Computed values

Formula  Space group  Case  Method  Remark  Result
CsCl-type TiFe  -  -  r2SCAN  -  resistivity temperature coefficient α at 300 K 0.41 % per K; electrical resistivity at 77 K 0.55 micro-ohm cm; 8 nm wire resistivity at 300 K along the best of three axes 34 micro-ohm cm; 300 K current-weighted mean free path of conduction electrons 37 nm; Drude relaxation time at 300 K 52 fs; Wiedemann–Franz electronic thermal conductivity at 300 K 110 W/(m K)
Gd5As2O10I  C2/m  -  r2SCAN  without LO-TO splitting  highest optical phonon frequency at Γ 771 cm⁻¹
Ag$_{2}$HgGeTeSe$_{3}$  Cm  -  r2SCAN + SOC  The undoped crystal's own electrons and holes change the coefficient by 10 μV/K or more up to 10¹⁹ per cm³ at 300 K, up to 10²⁰ at 600 K and up to 10²⁰ at 900 K, and the second set's often at heavier doping and lower temperature too. Those values, of which some even have their sign reversed, hang on the gap, and on giving electrons and holes the same relaxation time. r2SCAN usually makes a gap too narrow. HSE06 gives these bands a gap of 0.35 eV  Seebeck coefficient α at 300 K without doping -43 uV/K; Seebeck coefficient α at 600 K without doping -37 uV/K; Seebeck coefficient α at 900 K without doping -51 uV/K
CaMgIn$_{2}$  Fm$\bar{3}$m  at 300 K  r2SCAN  metallic, and in good metals electrons carry most of the heat; the lattice part leaves out scattering by electrons, so may be too high  phonon thermal conductivity (κ$_{ph}$) 1.4 W/(m K); isotope-pure lattice thermal conductivity (LTC) 1.4 W/(m K); κ$_{lat}$ (grain size 100 nm) 1.2 W/(m K); phonon thermal diffusivity 0.89 mm²/s; heat capacity at constant volume (C$_{v}$) 1.59 MJ/(m³ K); heat-capacity-weighted phonon–phonon linewidth in per cent of frequency 3.7
L10 NiCu  P4/mmm  -  r2SCAN  -  Raman efficiency dS/dΩ of the most intense line 0 ×10⁻⁹ per cm per sr; total Raman scattering efficiency S 0 ×10⁻⁹ per cm per sr
Ba$_{2}$Mg$_{2}$As$_{3}$  C2/m  -  r2SCAN+rVV10 and r2SCAN  -  vibrational frequency with the highest IR intensity 240 cm⁻¹; integrated molar absorption coefficient of the strongest IR band 391 km/mol; total infrared absorption intensity 1995 km/mol; frequency of the highest polar LO mode 306 cm⁻¹
Pd5ZnSe  P4/mmm  -  r2SCAN  -  energy below which phonons contribute half of the electrical resistivity at 77 K 8.3 meV
CaAgBiF₆  P4₂nm  n-type carriers  r2SCAN + SOC  The electrons are so heavy that they may hop rather than move in bands, which the calculation assumes  Seebeck coefficient (1e+18 cm⁻³ doping, 900 K) -810 uV/K; Seebeck coefficient (1e+19 cm⁻³ doping, 900 K) -612 uV/K; Seebeck coefficient (1e+20 cm⁻³ doping, 900 K) -413 uV/K; Seebeck coefficient (1e+21 cm⁻³ doping, 900 K) -210 uV/K